HfZr2N3 (P-3m1), (10-10) surface, 8.3 Å film
functional: DFT-PBEsol
average nearest-neighbor distance: 2.140 Å
geometric slab thickness excluding atomic radii: 7.040 Å
minimum distance between any two atoms: 2.020 Å

Ga5PAs4 (R3m), (11-20) surface, 4.0 Å film
functional: DFT-PBE
average nearest-neighbor distance: 2.395 Å
geometric slab thickness excluding atomic radii: 2.574 Å
minimum distance between any two atoms: 2.311 Å

1T-LiTiS2 (P-3m1), (10-10) surface, 14.7 Å film
functional: DFT-PBEsol
average nearest-neighbor distance: 2.423 Å
geometric slab thickness excluding atomic radii: 13.70 Å
minimum distance between any two atoms: 2.284 Å

pyrite-type SiP2 (Pa-3), (001) surface, 8.5 Å film
functional: DFT-PBEsol
average nearest-neighbor distance: 2.211 Å
geometric slab thickness excluding atomic radii: 7.264 Å
minimum distance between any two atoms: 2.153 Å

hcp Cu (P63/mmc), (0001) surface, 10.3 Å film
functional: DFT-PBEsol
average nearest-neighbor distance: 2.516 Å
geometric slab thickness excluding atomic radii: 8.227 Å
minimum distance between any two atoms: 2.516 Å

rock-salt aluminium arsenide (Fm-3m, no. 225), (110)-oriented surface, 13.0 Å film
functional: DFT-PBEsol
average nearest-neighbor distance: 2.570 Å
geometric slab thickness excluding atomic radii: 11.37 Å
minimum distance between any two atoms: 2.502 Å

NiFe (P-6m2), (11-20) surface, 7.4 Å film
functional: DFT-PBEsol
average nearest-neighbor distance: 2.415 Å
geometric slab thickness excluding atomic radii: 6.123 Å
minimum distance between any two atoms: 2.406 Å

manganese ruthenium phosphide MnRuP2 (Pmn2_1, no. 31), (100)-oriented surface, 5.9 Å film
functional: DFT-PBEsol
remark: doubtful
average nearest-neighbor distance: 2.227 Å
geometric slab thickness excluding atomic radii: 4.549 Å
minimum distance between any two atoms: 2.135 Å

iron monoboride (I4_1/amd, no. 141), (110)-oriented surface, 4.1 Å film
functional: DFT-PBEsol
average nearest-neighbor distance: 1.882 Å
geometric slab thickness excluding atomic radii: 2.895 Å
minimum distance between any two atoms: 1.727 Å

paraguanajuatite (dibismuth triselenide), two-dimensional crystal, 3 layers
functional: r²SCAN+D3(BJ)
average nearest-neighbor distance: 2.896 Å
vertical height h between the lowest and highest atoms: 26.57 Å
average spacing between adjacent layers: 9.790 Å

BiSb3S2Te4 (Cm), (010) surface, 6.3 Å film
functional: DFT-PBE
average nearest-neighbor distance: 2.705 Å
geometric slab thickness excluding atomic radii: 5.155 Å
minimum distance between any two atoms: 2.420 Å

ordered Hg0.4Zn0.6S, (11-20) slab, about 8 Å thick (on the ordered crystal's own axes), with Se for the outermost S
functional: DFT-PBEsol
average nearest-neighbor distance: 2.350 Å
vertical height h between the lowest and highest atoms: 7.101 Å
nearest-neighbour separation between a substitutional atom and the host film: 2.367 Å